Q: What does HSE give for BiInS₂ (P2₁/m)?
A: The calculated direct band gap is 0.25 eV, the calculated fundamental gap including spin–orbit effects is 0.00 eV, the crystallographic density D_x is 6.00 g/cc and the energy above the convex hull of competing phases is 24 meV per atom.

Task: estimate the r²SCAN result for HfMn₆Sn₆ (P6/mmm).
Answer: calculated E_gap 0.00 eV

Q: What does r2SCAN0 give for BaMg₂(PO₄)₂ (P2₁/c) (spin-unpolarized)?
A: The formation energy is -3.02 eV per atom.

Task: estimate the r2SCAN+rVV10 result for a neutral gallium vacancy defect in thallium gallium selenide (I4/mcm).
Answer: M_tot(with vacancy) − M_tot(pristine) 0.00 μ_B

Task: estimate the r2SCAN+rVV10 result for the (111̄) surface of AgHg₂InS₄ (Cm).
Answer: surface energy 0.39 J/m^2

Q: What does r²SCAN give for the (110) surface of WMo (Fd3̄m)?
A: The H adsorption energy (r2SCAN) is -0.83 eV, the OH adsorption energy (r2SCAN) is -1.49 eV and the difference in adsorption energy (H minus OH) at the r2SCAN level is 0.66 eV.

Task: estimate the r2SCAN+rVV10 result for LiMoS2 (P-1).
Answer: crystallographic density D_x 4.55 g/cc, energy above the convex hull of competing phases 3 meV per atom and atomization energy per atom 4.60 eV per atom

Q: What does the study of adsorption in HSE06+D4 (starting from r2SCAN's structures) give for the (100) surface of Zr₄CoCu (P4/mcc)?
A: The HSE06+D4 adsorption energy of hydrogen is -1.19 eV, the adsorption energy E_ads of OH calculated using HSE06 with the D4 dispersion correction is -2.31 eV and the hydrogen adsorption energy minus OH adsorption energy from HSE06 with the D4 dispersion correction is 1.11 eV.